When K2RuF6 (space group P-3m1) is calculated with r2SCAN+rVV10, the ρ is 3.83 g/cc, the energy relative to competing phases is -96 meV/atom and the atomisation energy per atom is 4.17 eV per atom.

When KMoF4 (space group P21/c) is calculated with r2SCAN+U, the average volume per atom is 15.7 Å3/atom.